## V–Nb pair (neutral atoms, isolated), lowest state found, head-on (180° c.m. scattering), c.m. energies
scalar-relativistic MP2 results
remark: not checked against measurements; far from CCSD(T), as second order isn't enough
minimum approach distance at an energy of 1 eV: 1.406 angstrom
minimum approach distance at an energy of 3 eV: 1.381 angstrom
minimum approach distance at an energy of 10 eV: 1.313 angstrom
minimum approach distance at an energy of 30 eV: 1.189 angstrom

## S–Sb pair (neutral atoms, isolated), lowest state found, head-on (180° c.m. scattering), c.m. energies
scalar-relativistic CCSD(T) results
remark: not checked against measurements
minimum approach distance at an energy of 1000 eV: 0.577 angstrom

## homonuclear pair of neutral molybdenum atoms in isolation, lowest state found, head-on (180° c.m. scattering), c.m. energies
scalar-relativistic ωB97M-V results
remark: not checked against measurements
minimum approach distance at an energy of 1 eV: 1.644 angstrom
minimum approach distance at an energy of 3 eV: 1.584 angstrom
minimum approach distance at an energy of 10 eV: 1.469 angstrom
minimum approach distance at an energy of 30 eV: 1.316 angstrom
minimum approach distance at an energy of 100 eV: 1.106 angstrom
minimum approach distance at an energy of 300 eV: 0.901 angstrom

## V–I pair (neutral atoms, isolated), lowest state found, head-on (180° c.m. scattering), c.m. energies
scalar-relativistic PBE0 results
remark: not checked against measurements
minimum approach distance at an energy of 1000 eV: 0.615 angstrom
minimum approach distance at an energy of 3000 eV: 0.433 angstrom

## Y–Mo pair (neutral atoms, isolated), lowest state found, head-on (180° c.m. scattering), c.m. energies
scalar-relativistic ωB97M-V results
remark: not checked against measurements
minimum approach distance at an energy of 1 eV: 1.856 angstrom
minimum approach distance at an energy of 3 eV: 1.755 angstrom
minimum approach distance at an energy of 10 eV: 1.583 angstrom
minimum approach distance at an energy of 30 eV: 1.386 angstrom
minimum approach distance at an energy of 100 eV: 1.139 angstrom
minimum approach distance at an energy of 300 eV: 0.907 angstrom

## Br–Ir pair (neutral atoms, isolated), lowest state found, head-on (180° c.m. scattering), c.m. energies
scalar-relativistic CCSD(T) results
remark: not checked against measurements
minimum approach distance at an energy of 300 eV: 0.932 angstrom
minimum approach distance at an energy of 1000 eV: 0.689 angstrom
minimum approach distance at an energy of 3000 eV: 0.508 angstrom

## Mn–Pb pair (neutral atoms, isolated), lowest state found, head-on (180° c.m. scattering), c.m. energies
scalar-relativistic LDA results
remark: not checked against measurements; lacks spin-orbit coupling, which matters here
minimum approach distance at an energy of 1 eV: 1.923 angstrom
minimum approach distance at an energy of 3 eV: 1.835 angstrom
minimum approach distance at an energy of 10 eV: 1.653 angstrom
minimum approach distance at an energy of 30 eV: 1.428 angstrom
minimum approach distance at an energy of 100 eV: 1.148 angstrom

## Co–Ba pair (neutral atoms, isolated), lowest state found, head-on (180° c.m. scattering), c.m. energies
scalar-relativistic ωB97M-V results
remark: not checked against measurements
minimum approach distance at an energy of 1000 eV: 0.629 angstrom
minimum approach distance at an energy of 3000 eV: 0.4522 angstrom

## Ti–Sb pair (neutral atoms, isolated), lowest state found, head-on (180° c.m. scattering), c.m. energies
scalar-relativistic MP2 results
remark: not checked against measurements
minimum approach distance at an energy of 100 eV: 1.129 angstrom
minimum approach distance at an energy of 300 eV: 0.855 angstrom
minimum approach distance at an energy of 1000 eV: 0.609 angstrom

## Li–V pair (neutral atoms, isolated), lowest state found, head-on (180° c.m. scattering), c.m. energies
scalar-relativistic LDA results
remark: not checked against measurements
minimum approach distance at an energy of 1 eV: 1.597 angstrom
minimum approach distance at an energy of 3 eV: 1.388 angstrom
minimum approach distance at an energy of 10 eV: 1.095 angstrom
minimum approach distance at an energy of 30 eV: 0.865 angstrom
minimum approach distance at an energy of 100 eV: 0.616 angstrom
minimum approach distance at an energy of 300 eV: 0.4162 angstrom

## Si–Tc pair (neutral atoms, isolated), lowest state found, head-on (180° c.m. scattering), c.m. energies
scalar-relativistic MP2 results
remark: not checked against measurements
minimum approach distance at an energy of 1 eV: 1.657 angstrom
minimum approach distance at an energy of 3 eV: 1.591 angstrom
minimum approach distance at an energy of 10 eV: 1.445 angstrom
minimum approach distance at an energy of 30 eV: 1.247 angstrom
minimum approach distance at an energy of 100 eV: 1.000 angstrom
minimum approach distance at an energy of 300 eV: 0.761 angstrom

## Pd–Ag pair (neutral atoms, isolated), lowest state found, head-on (180° c.m. scattering), c.m. energies
scalar-relativistic ωB97M-V results
remark: not checked against measurements
minimum approach distance at an energy of 1 eV: 2.066 angstrom
minimum approach distance at an energy of 3 eV: 1.930 angstrom
minimum approach distance at an energy of 10 eV: 1.711 angstrom
minimum approach distance at an energy of 30 eV: 1.473 angstrom
minimum approach distance at an energy of 100 eV: 1.194 angstrom
minimum approach distance at an energy of 300 eV: 0.939 angstrom

## Zn–Ru pair (neutral atoms, isolated), lowest state found, head-on (180° c.m. scattering), c.m. energies
scalar-relativistic CCSD(T) results
remark: not checked against measurements
minimum approach distance at an energy of 1 eV: 1.964 angstrom
minimum approach distance at an energy of 3 eV: 1.806 angstrom
minimum approach distance at an energy of 10 eV: 1.578 angstrom
minimum approach distance at an energy of 30 eV: 1.335 angstrom
minimum approach distance at an energy of 100 eV: 1.065 angstrom
minimum approach distance at an energy of 300 eV: 0.830 angstrom

## Pd–W pair (neutral atoms, isolated), lowest state found, head-on (180° c.m. scattering), c.m. energies
scalar-relativistic MP2 results
remark: not checked against measurements
minimum approach distance at an energy of 300 eV: 0.951 angstrom
minimum approach distance at an energy of 1000 eV: 0.724 angstrom
minimum approach distance at an energy of 3000 eV: 0.534 angstrom

## B–Pt pair (neutral atoms, isolated), lowest state found, head-on (180° c.m. scattering), c.m. energies
scalar-relativistic r2SCAN results
remark: not checked against measurements
minimum approach distance at an energy of 300 eV: 0.625 angstrom
minimum approach distance at an energy of 1000 eV: 0.4234 angstrom
minimum approach distance at an energy of 3000 eV: 0.2773 angstrom

## He–N pair (neutral atoms, isolated), lowest state found, head-on (180° c.m. scattering), c.m. energies
scalar-relativistic LDA results
remark: not checked against measurements
minimum approach distance at an energy of 1 eV: 1.564 angstrom
minimum approach distance at an energy of 3 eV: 1.093 angstrom
minimum approach distance at an energy of 10 eV: 0.720 angstrom
minimum approach distance at an energy of 30 eV: 0.543 angstrom
minimum approach distance at an energy of 100 eV: 0.3735 angstrom
minimum approach distance at an energy of 300 eV: 0.2343 angstrom